Calculated properties

According to PBE, Fe_Al (next to 9 Al and 4 Rh) in RhCuAl6 in P4/mmm (1 in 24) has a spin polarisation near the Fermi level of -5.90 %, a net spin magnetisation per cell of 2.064 μ_B and a largest local magnetic moment (spin contribution) of 2.053 μ_B.

At the PBEsol level, B2 RuAl in Pm-3m shows a density of states within about 0.4 eV of the Fermi energy of 0.733 states/eV per atom.

At the PET-MAD-S 1.6 (machine-learned potential) level, MgZnSe2 in P3m1 shows a ΔEf of -1.15 eV/atom.

According to PBEsol, C substituting for As (site 2 of 2) in Nb4As3P in C2 (1 in 12) (remark: doubtful: it includes the strain energy of another functional's geometry) has a ΔE_sub of 2.17 eV.

In the lab, SnS2 (CdI2 type, P-3m1) shows a band gap of 2.21 eV (indirect, optical absorption). According to HSE06@PBE, SnS2 in Fd-3m has a theoretical Eg of 1.98 eV.

According to mBJ, Cd2SSe in R-3m has a theoretical largest spacing between adjacent energy levels near the Fermi level of 0.990 eV and a theoretical highest occupied to lowest unoccupied eigenvalue gap of 0.990 eV.

According to PBEsol, BaAg2As2 in I4/mmm has a ΔEf of -0.50 eV/atom.

At the PBEsol level, TaNbC2 in P4/mmm shows a ΔEf of -0.66 eV/atom.